Computed values

We ran r2SCAN on the YAgS2 (11-20) surface (space group P3m1, trigonal) (4.0 Å slab) and found that its ionization potential is 5.73 eV.